Computed values

Calculations on Sn_2 cluster on 1L-MoSe2 (most stable horizontal arrangement) with r2SCAN+rVV10 yield a min. d(Sn–Sn), intracluster of 2.81 Å, a minimum distance to surface Se atoms of 2.69 Å, a total Bader charge of the cluster of 0.33 e, a cluster-projected net spin moment, Hirshfeld scheme of 0.0 μB and an adhesion energy relative to the free cluster frozen in its supported geometry (positive = bound) of 1.27 eV.
Calculations on a 5-atom Sn cluster on the bare, p(2×2)-reconstructed Ge(100) surface with buckled dimers (most stable horizontal arrangement) with r2SCAN+rVV10 (remark: the flat form isn't level) yield a min. d(Sn–Sn), intracluster of 2.97 Å, a minimum distance to surface Ge atoms of 2.69 Å, a total Bader charge of the cluster of 1.30 e, a cluster-projected net spin moment, Hirshfeld scheme of 0.0 μB and an adhesion energy relative to the free cluster frozen in its supported geometry (positive = bound) of 10.41 eV.